Relaxed structures from a DFT study of atomic O adsorbed on Si-terminated tetragonal WSi2(112) precovered with 16.9 Si per nm²

They can include metastable forms and reference structures, such as a clean host or a free molecule. Learned potentials proposed many of the starting structures, and made any amorphous part.

A slab (OSi81W24), relaxed in rev-vdW-DF2 with the first 48 atoms held:
106
Lattice="12.8777 0 0 -3.2607 9.6582 0 0 0 25" pbc="T T F"
Si 3.079 3.092 6
Si 9.518 3.092 6
Si -0.154 6.311 6
Si 6.285 6.311 6
Si 3.051 9.531 6
Si 9.49 9.531 6
Si 5.51 2.3 6.67
Si 11.949 2.3 6.67
Si 2.276 5.519 6.67
Si 8.715 5.519 6.67
Si -0.957 8.739 6.67
Si 5.482 8.739 6.67
W 1.479 1.485 7.322
W 7.918 1.485 7.322
W 4.685 4.705 7.322
W 11.124 4.705 7.322
W 1.451 7.924 7.322
W 7.89 7.924 7.322
Si 3.887 0.671 7.973
Si 10.326 0.671 7.973
Si 0.654 3.89 7.973
Si 7.093 3.89 7.973
Si 3.86 7.109 7.973
Si 10.299 7.109 7.973
Si 3.085 3.098 8.643
Si 9.524 3.098 8.643
Si -0.148 6.317 8.643
Si 6.29 6.317 8.643
Si 3.057 9.537 8.643
Si 9.496 9.537 8.643
W 5.493 2.283 9.294
W 11.932 2.283 9.294
W 2.26 5.503 9.294
W 8.699 5.503 9.294
W -0.973 8.722 9.294
W 5.465 8.722 9.294
Si 1.462 1.468 9.946
Si 7.901 1.468 9.946
Si 4.668 4.688 9.946
Si 11.107 4.688 9.946
Si 1.435 7.907 9.946
Si 7.874 7.907 9.946
Si 3.893 0.676 10.616
Si 10.332 0.676 10.616
Si 0.66 3.896 10.616
Si 7.099 3.896 10.616
Si 3.866 7.115 10.616
Si 10.304 7.115 10.616
W 3.083 3.109 11.325
W 9.536 3.072 11.309
W -0.176 6.316 11.286
W 6.29 6.324 11.265
W 3.041 9.517 11.298
W 9.482 9.525 11.302
Si 11.93 2.288 11.933
Si 2.263 5.5 11.938
Si 8.725 5.475 11.927
Si -1.001 8.744 11.909
Si 5.468 8.749 11.912
Si 5.529 2.261 12.011
Si 4.687 4.766 12.501
Si 11.159 4.658 12.554
Si 1.425 7.921 12.636
Si 7.887 7.922 12.578
Si 1.464 1.504 12.665
Si 7.85 1.457 12.758
W 3.808 0.649 13.231
W 0.656 3.937 13.218
W 7.17 3.927 13.19
W 3.861 7.175 13.23
W 10.365 0.631 13.29
W 10.357 7.063 13.309
Si -0.178 6.232 13.823
Si 6.162 6.261 13.815
Si 3.512 3.075 13.862
Si 9.588 3.076 13.903
Si 2.893 9.515 13.907
Si 9.514 9.498 13.872
Si 8.324 6.077 14.518
Si -0.451 2.059 14.567
Si 2.05 6.083 14.597
Si 5.088 9.233 14.576
Si -0.618 8.505 14.67
Si 5.472 4.065 15.082
Si 10.549 5.071 15.119
Si 2.722 1.326 15.532
Si 7.517 8.873 15.469
Si 7.86 3.18 15.645
Si 1.987 3.603 15.577
Si 4.532 6.38 15.62
Si 9.76 7.966 15.788
Si 4.907 0.533 15.927
Si 10.053 1.582 15.999
Si -0.269 4.309 16.004
Si 8.65 5.239 16.666
Si 1.052 6.204 16.823
Si 8.351 0.133 16.94
Si -0.692 2.099 16.95
Si 0.324 8.431 16.879
Si 3.101 5.108 17.017
Si 6.052 7.592 16.968
Si -1.832 9.605 17.026
Si 6.562 1.798 17.069
Si 5.729 4.033 17.571
O 4.127 4.287 18.064
Si 7.109 5.874 18.39

A slab (OSi81W24), relaxed in rev-vdW-DF2 with the first 48 atoms held:
106
Lattice="12.8777 0 0 -3.2607 9.6582 0 0 0 25" pbc="T T F"
Si 3.079 3.092 6
Si 9.518 3.092 6
Si -0.154 6.311 6
Si 6.285 6.311 6
Si 3.051 9.531 6
Si 9.49 9.531 6
Si 5.51 2.3 6.67
Si 11.949 2.3 6.67
Si 2.276 5.519 6.67
Si 8.715 5.519 6.67
Si -0.957 8.739 6.67
Si 5.482 8.739 6.67
W 1.479 1.485 7.322
W 7.918 1.485 7.322
W 4.685 4.705 7.322
W 11.124 4.705 7.322
W 1.451 7.924 7.322
W 7.89 7.924 7.322
Si 3.887 0.671 7.973
Si 10.326 0.671 7.973
Si 0.654 3.89 7.973
Si 7.093 3.89 7.973
Si 3.86 7.109 7.973
Si 10.299 7.109 7.973
Si 3.085 3.098 8.643
Si 9.524 3.098 8.643
Si -0.148 6.317 8.643
Si 6.29 6.317 8.643
Si 3.057 9.537 8.643
Si 9.496 9.537 8.643
W 5.493 2.283 9.294
W 11.932 2.283 9.294
W 2.26 5.503 9.294
W 8.699 5.503 9.294
W -0.973 8.722 9.294
W 5.465 8.722 9.294
Si 1.462 1.468 9.946
Si 7.901 1.468 9.946
Si 4.668 4.688 9.946
Si 11.107 4.688 9.946
Si 1.435 7.907 9.946
Si 7.874 7.907 9.946
Si 3.893 0.676 10.616
Si 10.332 0.676 10.616
Si 0.66 3.896 10.616
Si 7.099 3.896 10.616
Si 3.866 7.115 10.616
Si 10.304 7.115 10.616
W 3.081 3.11 11.327
W 9.535 3.071 11.315
W -0.177 6.31 11.278
W 6.291 6.324 11.261
W 3.04 9.518 11.293
W 9.481 9.524 11.3
Si 11.93 2.288 11.94
Si 2.264 5.504 11.936
Si 8.725 5.477 11.922
Si -1.002 8.739 11.908
Si 5.472 8.75 11.911
Si 5.526 2.26 12.018
Si 4.689 4.766 12.498
Si 11.16 4.654 12.568
Si 1.415 7.912 12.638
Si 7.882 7.92 12.591
Si 1.462 1.499 12.663
Si 7.858 1.467 12.743
W 3.803 0.642 13.231
W 0.674 3.941 13.235
W 7.17 3.933 13.181
W 3.857 7.189 13.218
W 10.367 0.636 13.291
W 10.356 7.058 13.309
Si -0.17 6.234 13.818
Si 6.163 6.266 13.819
Si 3.49 3.062 13.857
Si 9.576 3.075 13.933
Si 2.9 9.519 13.881
Si 9.518 9.482 13.869
Si 8.326 6.056 14.503
Si -0.43 2.046 14.568
Si 2.083 6.079 14.597
Si 5.087 9.285 14.589
Si -0.617 8.477 14.664
Si 5.442 4.052 15.054
Si 10.556 5.066 15.141
Si 2.703 1.291 15.531
Si 7.552 8.926 15.49
Si 7.809 3.262 15.649
Si 2.03 3.575 15.63
Si 4.543 6.423 15.592
Si 9.746 7.933 15.791
Si 4.875 0.444 15.872
Si 10.082 1.593 16.024
Si -0.225 4.297 16.006
Si 8.633 5.311 16.694
Si 1.146 6.167 16.807
Si 6.56 1.704 16.922
Si 6.045 7.654 16.932
Si 0.336 8.364 16.88
Si 8.369 0.171 16.969
Si -0.652 2.081 16.951
Si -1.809 9.542 17.031
Si 3.246 5.041 17.059
Si 5.534 4.216 17.514
O 5.913 2.687 18.139
Si 7.011 5.965 18.382

A slab (OSi81W24), relaxed in rev-vdW-DF2 with the first 48 atoms held:
106
Lattice="12.8777 0 0 -3.2607 9.6582 0 0 0 25" pbc="T T F"
Si 3.079 3.092 6
Si 9.518 3.092 6
Si -0.154 6.311 6
Si 6.285 6.311 6
Si 3.051 9.531 6
Si 9.49 9.531 6
Si 5.51 2.3 6.67
Si 11.949 2.3 6.67
Si 2.276 5.519 6.67
Si 8.715 5.519 6.67
Si -0.957 8.739 6.67
Si 5.482 8.739 6.67
W 1.479 1.485 7.322
W 7.918 1.485 7.322
W 4.685 4.705 7.322
W 11.124 4.705 7.322
W 1.451 7.924 7.322
W 7.89 7.924 7.322
Si 3.887 0.671 7.973
Si 10.326 0.671 7.973
Si 0.654 3.89 7.973
Si 7.093 3.89 7.973
Si 3.86 7.109 7.973
Si 10.299 7.109 7.973
Si 3.085 3.098 8.643
Si 9.524 3.098 8.643
Si -0.148 6.317 8.643
Si 6.29 6.317 8.643
Si 3.057 9.537 8.643
Si 9.496 9.537 8.643
W 5.493 2.283 9.294
W 11.932 2.283 9.294
W 2.26 5.503 9.294
W 8.699 5.503 9.294
W -0.973 8.722 9.294
W 5.465 8.722 9.294
Si 1.462 1.468 9.946
Si 7.901 1.468 9.946
Si 4.668 4.688 9.946
Si 11.107 4.688 9.946
Si 1.435 7.907 9.946
Si 7.874 7.907 9.946
Si 3.893 0.676 10.616
Si 10.332 0.676 10.616
Si 0.66 3.896 10.616
Si 7.099 3.896 10.616
Si 3.866 7.115 10.616
Si 10.304 7.115 10.616
W 3.088 3.107 11.328
W 9.537 3.065 11.308
W -0.179 6.311 11.277
W 6.296 6.33 11.276
W 3.044 9.519 11.297
W 9.477 9.529 11.304
Si 11.93 2.285 11.939
Si 2.259 5.502 11.934
Si 8.722 5.472 11.925
Si -1.004 8.739 11.907
Si 5.464 8.749 11.915
Si 5.527 2.258 12.017
Si 4.677 4.765 12.495
Si 11.163 4.655 12.556
Si 1.415 7.909 12.631
Si 7.907 7.927 12.551
Si 1.458 1.499 12.665
Si 7.849 1.462 12.746
W 3.799 0.645 13.235
W 0.67 3.935 13.221
W 7.177 3.934 13.206
W 3.846 7.177 13.221
W 10.359 0.627 13.323
W 10.36 7.048 13.302
Si -0.171 6.213 13.813
Si 6.138 6.24 13.825
Si 3.474 3.07 13.862
Si 9.583 3.106 13.883
Si 2.87 9.501 13.906
Si 9.523 9.502 13.887
Si 8.336 6.053 14.533
Si -0.464 2.053 14.581
Si 2.079 6.054 14.619
Si -0.569 8.441 14.647
Si 5.053 9.24 14.568
Si 5.418 4.045 15.053
Si 10.566 5.079 15.143
Si 7.471 8.54 15.279
Si 2.641 1.272 15.511
Si 1.987 3.56 15.627
Si 4.517 6.352 15.607
Si 7.87 3.131 15.667
Si 9.776 7.966 15.766
Si 4.834 0.499 15.892
Si 9.99 1.605 15.912
Si -0.251 4.29 16.055
Si 8.628 5.181 16.675
Si 1.124 6.176 16.827
Si 8.509 0.006 16.929
Si 0.302 8.385 16.884
Si 6.372 1.887 17.03
Si 12.11 2.101 16.951
Si 6.04 7.498 17.006
Si 3.214 4.997 17.069
Si -1.862 9.583 17.07
Si 5.482 4.032 17.507
O 7.333 0.759 17.858
Si 7.005 5.759 18.376

A slab (OSi81W24), relaxed in rev-vdW-DF2 with the first 48 atoms held:
106
Lattice="12.8777 0 0 -3.2607 9.6582 0 0 0 25" pbc="T T F"
Si 3.079 3.092 6
Si 9.518 3.092 6
Si -0.154 6.311 6
Si 6.285 6.311 6
Si 3.051 9.531 6
Si 9.49 9.531 6
Si 5.51 2.3 6.67
Si 11.949 2.3 6.67
Si 2.276 5.519 6.67
Si 8.715 5.519 6.67
Si -0.957 8.739 6.67
Si 5.482 8.739 6.67
W 1.479 1.485 7.322
W 7.918 1.485 7.322
W 4.685 4.705 7.322
W 11.124 4.705 7.322
W 1.451 7.924 7.322
W 7.89 7.924 7.322
Si 3.887 0.671 7.973
Si 10.326 0.671 7.973
Si 0.654 3.89 7.973
Si 7.093 3.89 7.973
Si 3.86 7.109 7.973
Si 10.299 7.109 7.973
Si 3.085 3.098 8.643
Si 9.524 3.098 8.643
Si -0.148 6.317 8.643
Si 6.29 6.317 8.643
Si 3.057 9.537 8.643
Si 9.496 9.537 8.643
W 5.493 2.283 9.294
W 11.932 2.283 9.294
W 2.26 5.503 9.294
W 8.699 5.503 9.294
W -0.973 8.722 9.294
W 5.465 8.722 9.294
Si 1.462 1.468 9.946
Si 7.901 1.468 9.946
Si 4.668 4.688 9.946
Si 11.107 4.688 9.946
Si 1.435 7.907 9.946
Si 7.874 7.907 9.946
Si 3.893 0.676 10.616
Si 10.332 0.676 10.616
Si 0.66 3.896 10.616
Si 7.099 3.896 10.616
Si 3.866 7.115 10.616
Si 10.304 7.115 10.616
W 3.079 3.11 11.323
W 9.536 3.074 11.31
W -0.176 6.311 11.285
W 6.293 6.32 11.265
W 3.039 9.52 11.291
W 9.482 9.524 11.302
Si 11.93 2.291 11.938
Si 2.265 5.506 11.936
Si 8.724 5.474 11.924
Si -1.001 8.741 11.908
Si 5.47 8.754 11.907
Si 5.525 2.258 12.012
Si 4.685 4.766 12.5
Si 11.159 4.655 12.568
Si 1.424 7.915 12.644
Si 7.886 7.922 12.582
Si 1.46 1.496 12.662
Si 7.848 1.457 12.758
W 3.804 0.646 13.223
W 0.675 3.943 13.244
W 7.171 3.924 13.195
W 3.864 7.187 13.207
W 10.364 0.637 13.282
W 10.353 7.063 13.314
Si 3.461 3.071 13.845
Si -0.165 6.242 13.817
Si 6.164 6.274 13.822
Si 9.581 3.07 13.911
Si 2.893 9.52 13.899
Si 9.505 9.481 13.875
Si 8.328 6.037 14.496
Si -0.447 2.046 14.572
Si 2.089 6.115 14.617
Si 5.091 9.23 14.568
Si -0.611 8.478 14.678
Si 5.435 4.033 15.022
Si 10.555 5.052 15.121
Si 2.686 1.277 15.507
Si 7.509 8.9 15.486
Si 1.992 3.539 15.622
Si 4.538 6.383 15.595
Si 7.853 3.223 15.675
Si 9.724 7.917 15.795
Si 4.878 0.494 15.903
Si 10.048 1.585 16.015
Si -0.251 4.301 16.024
Si 8.664 5.31 16.681
Si 1.058 6.213 16.786
Si 8.317 0.156 16.934
Si 0.307 8.414 16.91
Si 6.512 1.79 17.018
Si -0.69 2.078 16.955
Si 3.383 4.862 17.021
Si 6.008 7.621 16.96
Si -1.857 9.567 17.005
Si 5.589 3.998 17.472
O 2.225 5.709 17.915
Si 6.983 5.834 18.331

A slab (Si81W24), relaxed in rev-vdW-DF2 with the first 48 atoms held:
105
Lattice="12.8777 0 0 -3.2607 9.6582 0 0 0 25" pbc="T T F"
Si 3.079 3.092 6
Si 9.518 3.092 6
Si -0.154 6.311 6
Si 6.285 6.311 6
Si 3.051 9.531 6
Si 9.49 9.531 6
Si 5.51 2.3 6.67
Si 11.949 2.3 6.67
Si 2.276 5.519 6.67
Si 8.715 5.519 6.67
Si -0.957 8.739 6.67
Si 5.482 8.739 6.67
W 1.479 1.485 7.322
W 7.918 1.485 7.322
W 4.685 4.705 7.322
W 11.124 4.705 7.322
W 1.451 7.924 7.322
W 7.89 7.924 7.322
Si 3.887 0.671 7.973
Si 10.326 0.671 7.973
Si 0.654 3.89 7.973
Si 7.093 3.89 7.973
Si 3.86 7.109 7.973
Si 10.299 7.109 7.973
Si 3.085 3.098 8.643
Si 9.524 3.098 8.643
Si -0.148 6.317 8.643
Si 6.29 6.317 8.643
Si 3.057 9.537 8.643
Si 9.496 9.537 8.643
W 5.493 2.283 9.294
W 11.932 2.283 9.294
W 2.26 5.503 9.294
W 8.699 5.503 9.294
W -0.973 8.722 9.294
W 5.465 8.722 9.294
Si 1.462 1.468 9.946
Si 7.901 1.468 9.946
Si 4.668 4.688 9.946
Si 11.107 4.688 9.946
Si 1.435 7.907 9.946
Si 7.874 7.907 9.946
Si 3.893 0.676 10.616
Si 10.332 0.676 10.616
Si 0.66 3.896 10.616
Si 7.099 3.896 10.616
Si 3.866 7.115 10.616
Si 10.304 7.115 10.616
W 3.08 3.109 11.314
W 9.536 3.075 11.312
W -0.176 6.31 11.281
W 6.291 6.321 11.27
W 3.039 9.518 11.294
W 9.482 9.523 11.301
Si 11.93 2.29 11.938
Si 2.263 5.506 11.935
Si 8.726 5.478 11.924
Si -0.999 8.739 11.908
Si 5.47 8.751 11.912
Si 5.526 2.259 12.014
Si 4.682 4.763 12.499
Si 11.161 4.655 12.566
Si 1.421 7.918 12.638
Si 7.885 7.922 12.59
Si 1.459 1.494 12.656
Si 7.851 1.456 12.76
W 3.804 0.649 13.222
W 0.677 3.936 13.233
W 7.176 3.925 13.192
W 3.855 7.184 13.221
W 10.366 0.64 13.286
W 10.357 7.063 13.314
Si 3.432 3.072 13.832
Si -0.161 6.239 13.819
Si 6.167 6.267 13.827
Si 9.578 3.075 13.923
Si 2.899 9.521 13.897
Si 9.513 9.488 13.876
Si 8.335 6.042 14.499
Si -0.448 2.052 14.571
Si 2.088 6.085 14.624
Si 5.098 9.234 14.574
Si -0.611 8.489 14.66
Si 5.417 4.026 14.999
Si 10.572 5.062 15.124
Si 2.712 1.292 15.525
Si 7.528 8.928 15.503
Si 2.007 3.57 15.637
Si 4.545 6.404 15.609
Si 7.83 3.245 15.681
Si 9.736 7.927 15.796
Si 4.905 0.514 15.9
Si 10.056 1.594 16.03
Si -0.231 4.298 16.037
Si 8.668 5.314 16.686
Si 1.139 6.182 16.831
Si 8.307 0.187 16.934
Si 0.363 8.397 16.87
Si 6.5 1.821 17.05
Si -0.678 2.078 16.962
Si 6.015 7.656 16.958
Si -1.802 9.541 17.018
Si 3.239 5.024 17.054
Si 5.524 4.043 17.432
Si 6.963 5.846 18.307
